According to r2SCAN, CoNb4S8 [P63/mmc] has a field gradient Vzz (Co) of 4.43 ×10²¹ V/m², a field gradient's asymmetry (Co) of 0.00, a quadrupole coupling size (Co) of 45.0 MHz and a highest NQR line (Co) of 9.63 MHz.
At the r2SCAN level, tetragonal FeZnZr2 [P4/mmm] shows a field gradient Vzz (Zr) of 4.64 ×10²¹ V/m², a field gradient's asymmetry (Zr) of 0.38, a quadrupole coupling size (Zr) of 19.8 MHz, a highest NQR line (Zr) of 5.77 MHz, a field gradient Vzz (Fe) of -0.22 ×10²¹ V/m² and a field gradient's asymmetry (Fe) of 0.00.
At the r2SCAN level, LaAu9Bi2 [R-3m] shows a field gradient Vzz (La) of 8.15 ×10²¹ V/m², a field gradient's asymmetry (La) of 0.00, a quadrupole coupling size (La) of 40.6 MHz, a highest NQR line (La) of 8.69 MHz, a field gradient Vzz (Bi) of -13.5 ×10²¹ V/m² and a field gradient's asymmetry (Bi) of 0.00.
According to r2SCAN, orthorhombic Mn2O4SeSr2 [Pnma] has a field gradient Vzz (Sr) of -10.3 ×10²¹ V/m², a field gradient's asymmetry (Sr) of 0.73, a quadrupole coupling size (Sr) of 76.3 MHz, a highest NQR line (Sr) of 12.1 MHz, a field gradient Vzz (Se) of 7.79 ×10²¹ V/m² and a field gradient's asymmetry (Se) of 0.10.
According to r2SCAN+rVV10, triclinic CFN5O3S5 [P-1] has a field gradient Vzz (C) of -2.48 ×10²¹ V/m², a field gradient's asymmetry (C) of 0.85, a field gradient Vzz (F) of 23.2 ×10²¹ V/m² and a field gradient's asymmetry (F) of 0.07.
According to r2SCAN, Fe2CrSe4 [P-1] has a field gradient Vzz (Fe) of 4.99 ×10²¹ V/m², a field gradient's asymmetry (Fe) of 0.95, a field gradient Vzz (Cr) of 1.59 ×10²¹ V/m², a field gradient's asymmetry (Cr) of 0.21, a quadrupole coupling size (Cr) of 5.78 MHz and a highest NQR line (Cr) of 2.91 MHz.
At the r2SCAN level, cubic Al2CoNTa3 [Fd-3m] shows a field gradient Vzz (Ta) of -9.82 ×10²¹ V/m², a field gradient's asymmetry (Ta) of 0.99, a quadrupole coupling size (Ta) of 753 MHz, a highest NQR line (Ta) of 144 MHz, a field gradient Vzz (Co) of -4.65 ×10²¹ V/m² and a field gradient's asymmetry (Co) of 0.03.
According to r2SCAN, tetragonal Ga2Ir2Li2TaTi [P-4m2] has a field gradient Vzz (Li) of 0.03 ×10²¹ V/m², a field gradient Vzz (Ti) of 0.42 ×10²¹ V/m², a field gradient's asymmetry (Ti) of 0.00, a quadrupole coupling size (Ti) of 2.49 MHz, a highest NQR line (Ti) of 0.533 MHz and a field gradient Vzz (Ta) of -2.55 ×10²¹ V/m².
At the r2SCAN+rVV10 level, trigonal SbSe2Y3 [P-3m1] shows a field gradient Vzz (Sb) of 2.44 ×10²¹ V/m², a field gradient's asymmetry (Sb) of 0.00, a quadrupole coupling size (Sb) of 32.1 MHz, a highest NQR line (Sb) of 9.62 MHz, a field gradient Vzz (Se) of -2.24 ×10²¹ V/m² and a field gradient's asymmetry (Se) of 0.00.
According to r2SCAN, orthorhombic CoGdGe [Pnma] has a field gradient Vzz (Gd) of -8.32 ×10²¹ V/m², a field gradient's asymmetry (Gd) of 0.80, a quadrupole coupling size (Gd) of 255 MHz, a highest NQR line (Gd) of 141 MHz, a field gradient Vzz (Co) of -4.92 ×10²¹ V/m² and a field gradient's asymmetry (Co) of 0.79.
At the r2SCAN+rVV10 level, Ca3AsP2 [P-62m] shows a field gradient Vzz (As) of 30.1 ×10²¹ V/m², a field gradient's asymmetry (As) of 0.00, a quadrupole coupling size (As) of 226 MHz, a highest NQR line (As) of 113 MHz, a field gradient Vzz (P) of 12.7 ×10²¹ V/m² and a field gradient's asymmetry (P) of 0.00.
According to r2SCAN, Hf4CTe5 [C2/m] has a field gradient Vzz (C) of -1.47 ×10²¹ V/m² and a field gradient's asymmetry (C) of 0.22.